Simulation summary

compound & system & method & remark & result \\
\hline
amorphous In-Ga-Zn-O (In:Ga:Zn = 1:4:1) & O atom (of a hydroxyl; neighbours Ga at 1.87 Å (which has 5 O), Ga at 1.98 Å (5 O); H at 0.964 Å; 0.96 Å from the defect) at interstitial H (charge +1; as a hydroxyl; nearest metals Ga at 2.5 Å, Ga at 2.5 Å, Ga at 2.8 Å, Ga at 2.8 Å and In at 3.0 Å) & LAK on r²SCAN geometries & such values missed their lab check; a learned potential made the glass & ¹⁷O quadrupole coupling C_Q (eQV_zz/h) -7.10 MHz; quadrupolar asymmetry 0.40 \\
a-In-Ga-O (cation ratio In:Ga = 1:1) & O atom (bonded to 3 In and 1 Ga at 1.87 to 2.45 Å), defect-free, quenched sample 5 & r²SCAN with semicore states & such values missed their lab check; a learned potential made the glass & ¹⁷O quadrupole coupling C_Q (eQV_zz/h) 2.62 MHz \\
a-In-Zn-O (cation ratio In:Zn = 5:1) & O atom (bonded to 4 In; 2.95 Å from the defect) at an O vacancy (charge 0; the missing O was bonded to 3 In; nearest metals In at 1.8 Å, In at 1.9 Å, In at 2.2 Å, Zn at 3.4 Å and Zn at 3.5 Å) & r²SCAN & such values missed their lab check; a learned potential made the glass; it may ionize in a larger cell; includes a lasting rearrangement of the glass & ¹⁷O quadrupole coupling C_Q (eQV_zz/h) -2.87 MHz; quadrupolar asymmetry 0.71 \\
a-Ga-Zn-O (cation ratio Ga:Zn = 1:2) & O atom (bonded to 2 Ga and 2 Zn at 1.87 to 2.19 Å), defect-free, quenched sample 3 & LAK on r²SCAN geometries & such values missed their lab check; a learned potential made the glass & ¹⁷O quadrupole coupling C_Q (eQV_zz/h) 1.80 MHz \\
amorphous In-Ga-Zn oxide (In:Ga:Zn = 1:3:2) & O atom (bonded to 2 In and 2 Zn; 3.70 Å from the defect) at an O vacancy (charge +2; the missing O was bonded to 1 In, 1 Ga and 2 Zn; nearest metals Ga at 2.0 Å, Zn at 2.1 Å, Zn at 2.5 Å, In at 2.7 Å and Ga at 3.5 Å) & LAK on r²SCAN geometries & such values missed their lab check; a learned potential made the glass; includes a lasting rearrangement of the glass & ¹⁷O quadrupole coupling C_Q (eQV_zz/h) -1.91 MHz \\
a-Ga-Zn-O (cation ratio Ga:Zn = 2:1) & O atom (of a hydroxyl; neighbours Ga at 1.87 Å (which has 5 O), Ga at 1.98 Å (5 O); H at 0.980 Å; 0.98 Å from the defect) at interstitial H (charge +1; as a hydroxyl; nearest metals Ga at 2.4 Å, Zn at 2.5 Å, Ga at 2.6 Å, Ga at 3.0 Å and Ga at 3.1 Å) & LAK on r²SCAN geometries & such values missed their lab check; a learned potential made the glass & ¹⁷O quadrupole coupling C_Q (eQV_zz/h) 7.04 MHz; quadrupolar asymmetry 0.61 \\
amorphous In-Ga-Zn-O (In:Ga:Zn = 2:1:1) & O atom (bonded to 1 Ga and 2 Zn; to 2 Ga and 2 Zn without the defect; 2.58 Å from the defect) at an O vacancy (charge +2; the missing O was bonded to 1 In, 2 Ga and 1 Zn; nearest metals In at 1.9 Å, Ga at 2.2 Å, Zn at 2.2 Å, Ga at 2.3 Å and Zn at 2.9 Å) & LAK on r²SCAN geometries & such values missed their lab check; a learned potential made the glass & ¹⁷O quadrupole coupling C_Q (eQV_zz/h) 2.73 MHz \\
a-In-Zn-O (cation ratio In:Zn = 2:1) & O atom (bonded to 3 In and 1 Zn; 3.72 Å from the defect) at an O vacancy with one H 2.8 Å away (charge -1; as H on metal; the missing O was bonded to 3 In; the metals nearest to the vacant site are In at 1.4 Å, Zn at 2.0 Å, Zn at 2.4 Å, In at 2.5 Å and Zn at 3.2 Å) & LAK on r²SCAN geometries & such values missed their lab check; a learned potential made the glass; the structure isn't a minimum in HSE06; it may ionize in a larger cell; metals trap two of the electrons, and in HSE06 such forms are almost never as stable as charge +1 & ¹⁷O quadrupole coupling C_Q (eQV_zz/h) -2.11 MHz \\